DFT results

DFT (PBEsol) run on NdNiO2 in No. 123 (remark: 4f moments left out) finished: net spin moment = 0.00 μ_B/atom
r²SCAN+U run on La4Co3IO14 in P1 finished: net spin moment = 0.00 μ_B/atom
r²SCAN+rVV10 run on SiS3 in No. 5 finished: net spin moment = 0.00 μ_B/atom
r²SCAN+U run on Fe2AlVO6 in P1 (remark: the magnetic order is undecided) finished: net spin moment = 0.00 μ_B/atom